| crystal | symmetry | system | theory | remark | result |
|---|---|---|---|---|---|
| P42/nmc HfO2 containing 6.25 cation% La, 3.12 cation% Ce and compensating vacancies on 1.56% of O sites | - | stress-free, one quasi-random Hf29La2CeO63 cell | LDA | the same calculation in r2SCAN+rVV10 missed its lab check; the tetragonal cell is distorted, and is tetragonal only on average | energy relative to the polar Pca21 phase -2.5 meV per formula unit |
| hydroxylated α-Al2O3(0001), with 15.3 bridging OH per nm² | - | reaction O-AlMe2* + O → O-AlMe(CH2)* + OH (hydrogen abstraction by a radical; following O-H* + AlMe3 → O-AlMe2* + CH4; the grafted Al is bonded to one O and one OH of the surface), 1.37 nm² cell | rev-vdW-DF2//r2SCAN+rVV10 | not checked against measurements; its electronic state is in doubt | reaction energy (from the separated reactants to the adsorbed products, before desorption) -0.89 eV; desorption energy of the gaseous product 0.60 eV |
| In2AuCa | Cmcm | r2SCAN structure, axes a < c < b | GGA-PBEsol | - | product ρλ of resistivity and mean free path (constant mean free path, along a) 17.3 ×10⁻¹⁶ Ω m²; product ρλ of resistivity and mean free path (constant mean free path, along b) 23.1 ×10⁻¹⁶ Ω m²; product ρλ of resistivity and mean free path (constant mean free path, along c) 19.2 ×10⁻¹⁶ Ω m²; product ρλ of resistivity and mean free path (constant mean free path, from the conductivity's mean over directions) 19.6 ×10⁻¹⁶ Ω m² |
| rutile (TiO2) | - | Pb atom occupying a Ti lattice site (Pb_Ti), with the pure elements as reservoirs | HSE | a hybrid suits this metal reservoir poorly; not checked against measurements | formation energy with Fermi level in mid gap 7.91 eV; most stable charge with Fermi level in mid gap 0.00 e; formation energy with Fermi level at valence band top (charge 0) 7.91 eV; formation energy with Fermi level at valence band top (charge -2) 13.33 eV |
| adsorbate-free Mo (110) facet | - | surface Mo atom (bonded to 10 Mo, and to 2 F of the adsorbate; 0.1 Å above the adsorbate-free surface's top heavy atom) beside reacted F2 (split into 2 × F (on Mo)), coverage 0.89 per nm² | r2SCAN ΔSCF on r2SCAN+rVV10 geometries | its lab check passed, but had no case like this; other products may be lower | core-level Mo 3d5/2 binding energy (from the Fermi level, calibrated to one measured line) 228.02 eV; core-level Mo 3d5/2 binding-energy shift (relative to the substrate's own line) 0.13 eV; initial-state part of the Mo 3d5/2 shift (relative to the substrate's own line) 0.31 eV; final-state (screening) part of the Mo 3d5/2 shift (relative to the substrate's own line) -0.18 eV |
| bare hexagonal La2O3(0001) surface | - | surface O atom (bonded to 6 La; 2.0 Å below the adsorbate-free surface's top heavy atom) beside the adsorbed product of the step MoO2Cl2 → MoO2Cl* + Cl*, coverage 0.83 per nm² | PBEsol ΔSCF on r2SCAN+rVV10 geometries | its lab check passed, but had no case like this; the substrate's O line converged slowly; the product may have lower forms; a little less sure, as it converged slowly | core-level O 1s binding-energy shift (relative to the substrate's own line) -0.39 eV |
| ScCl3* + AlH2* → AlH2Cl* + ScCl2* on Al3Sc(111) (Al/Sc termination) | - | - | optB88-vdW//rev-vdW-DF2 | this method puts whole depositions too far uphill | reaction energy (each species adsorbed separately) 1.01 eV |
| the gas-phase dissociative electron attachment e⁻ + Mo(C4H6)(CO) → Mo(CO)⁻ + 1,3-C4H6 | - | ligand: butadiene | CCSD(T)//ωB97X-D3(BJ) | not checked against measurements; some of this molecule's thresholds have a large triples correction; a ground state's spin is unsure | thermochemical threshold energy at 0 K 2.01 eV |